At the r2SCAN+D3(BJ)-ATM level, Ru₃As₁₀P₂ (P1̄, No. 2) shows a mixing energy relative to RuP₄ and RuAs₄ in the P1̄ structure of 23.52 meV per atom.